Simulation summary

Formula, System, Functional, Result
TiBr₂I₂ + HI → TiBrI₃ + HBr protolysis transition state in the gas phase, singlet path, ωB97X-D3(BJ), d(Ti–Br) of the breaking bond 2.57 Å; Ti–Br Mayer BO (bond being broken) 0.72; d(H–I) of the breaking bond 1.82 Å; H–I Mayer BO (bond being broken) 0.54; Ti-I distance (forming bond) 2.81 Å; MBO(Ti···I) for the bond being formed 0.70
"reactant-side complex (gas-phase ligand exchange, TiHBr₃ + BH₃ → TiH₂Br₂ + BH₂Br)", singlet, ωB97X-D3(BJ), r(Ti–Br) of the scissile bond 2.31 Å; bond order (Mayer) of the Ti–Br bond broken on going from reactants to products 1.25; r(B–H) of the scissile bond 1.26 Å; bond order (Mayer) of the B–H bond broken on going from reactants to products 0.66; separation of the titanium and hydrogen atoms between which the reaction forms a bond 1.93 Å; MBO of the Ti–H bond that forms in the reaction 0.30
the transition state of the gas-phase protolysis TiBr3F + HF → TiBr2F2 + HBr, singlet path, ωB97X-D3(BJ), d(Ti–Br) of the breaking bond 2.70 Å; Ti–Br Mayer BO (bond being broken) 0.59; d(H–F) of the breaking bond 1.21 Å; H–F Mayer BO (bond being broken) 0.36; Ti-F distance (forming bond) 1.95 Å; MBO(Ti···F) for the bond being formed 0.55
the gas-phase protolysis TiCpCl3 + HBr → TiCpBrCl2 + HCl, -, ωB97X-D3(BJ), "Ti-Br distance (new bond, first product) 2.36 Å; MBO(Ti–Br) for the new bond in the first product 1.11; q_Hirshfeld(Ti) in product 1 0.33 e; H-Cl bond length in the second product (bond formed by the reaction) 1.28 Å; Mayer bond order of the new H-Cl bond in the second product 0.99"